* boron at the (11-23)[1-100] symmetric tilt grain boundary in hcp ruthenium, one solute atom per 0.83 nm²: RPBE (remark: the same calculation in r2SCAN missed its lab check) impurity segregation energy at the preferred site with respect to an interstitial position in bulk Ru (negative = exothermic) -1.94 eV
* H at the Ru(0001)/TiN(111) coincidence interface with Ti-terminated TiN, one solute atom per 1.01 nm², matched at 16:13 surface cells, rotated by 13.9°, TiN strained by 0.3% and 0.3%: r2SCAN (remark: not checked against measurements; an idealized interface, with no sites tried inside the TiN) impurity segregation energy at the preferred site with respect to an interstitial position in bulk Ru (negative = exothermic) -0.52 eV